PBEsol predicts that TaNb3O8 in No. 65 (+2% biaxial strain in the (001) plane, other dimensions held) has a mean distance to the nearest neighbour of 2.050 Å, a shortest distance from O to its first shell of neighbours of 2.040 Å and a longest distance from O to its first shell of neighbours of 2.104 Å.
r2SCAN gives LuCrO3 in R-3c (remark: doubtful: it includes the strain energy of another functional's geometry) a formation energy of -3.2 eV per atom.
r2SCAN gives Pb2Se2VO8Cl in No. 4 (at 2 GPa) (remark: doubtful) a mean electron effective mass of 1.88 electron masses.
HSE06+D3(BJ) gives ScCl3 in No. 148 (+4.5% biaxial strain in the (0001) plane) a calculated smallest direct gap of 5.335 eV.
WC predicts that L11 NiCu in No. 166 (remark: doubtful) has a density of states within about 0.2 eV of the Fermi level of 0.845 states/eV per atom, a spin polarisation near the Fermi level of -22.15 % and a largest spin moment on one atom of 0.179 μB.
SCAN predicts that TiS2 in No. 164 (+2.25% uniaxial strain along [11-20]) (remark: doubtful) has a density of states within about 0.2 eV of the Fermi level of 0.086 states/eV per atom.
LDA gives HfTaNb2N4 in No. 10 (at 10 GPa) a density of states within about 0.2 eV of the Fermi level of 0.362 states/eV per atom.
LAK predicts that SiGeO4 in No. 65 has a calculated band gap of 4.2 eV.
LDA gives LiScTe4 in No. 14 (+2.25% shear strain between [010] and [001]) an energy relative to the unstrained cell of 0.643 meV/atom and a shear stress of 0.360 GPa.
r2SCAN gives B1 KCl a melting point of 945.6 K. Experimentally, it has a melting point of 771 °C (sylvite).
HSE03 predicts that Bi2Sb2S3Se3 in No. 160 (at 3 GPa) has a calculated band gap of 0.4 eV.
r2SCAN predicts that Nb2CN in No. 123 has a density of states within about 0.4 eV of the Fermi level of 0.411 states/eV per atom.
MACE-MPA-0 (machine-learned potential) predicts that Pb2TiRuO6 in No. 123 has a shear modulus (Hill average) of 66.85 GPa, a Young's modulus (Hill average) of 178.2 GPa, an elastic constant C11 of 263.9 GPa, an elastic constant C12 of 131.1 GPa, an elastic constant C13 of 134.4 GPa and an elastic constant C33 of 267.1 GPa.
r2SCAN gives Sc2GaPAs2 in No. 187 (remark: doubtful: it includes the strain energy of another functional's geometry) a formation energy of -0.7 eV per atom.
GFN1-xTB (tight binding) predicts that SiSn in No. 166 has a volume of 27 Å³ per atom.
PBEsol predicts that MgCuP in No. 189 has a calculated band gap of 0.0 eV.